PBE+D3(BJ) predicts that a sheet of CdCl2-type NiI2 (space group R-3m) (3 layers) (remark: not the ground state) has an IP of 5.09 eV.
DFT (PBE) predicts that tetragonal Mn2BaSb2 (space group I4/mmm) (remark: not the ground state) has a formation enthalpy of -0.36 eV atom⁻¹.
r2SCAN meta-GGA gives the (010) facet of monoclinic NiPd2IrGe2 (space group P21/m) (3.8 Å slab) a DOS within ~0.2 eV of E_F of 0.663 states/eV per atom.
DFT (PBE) gives the (11-20) facet of rhombohedral Al5PAs3Sb (space group R3m) (8.2 Å slab) an EA of 4.21 eV.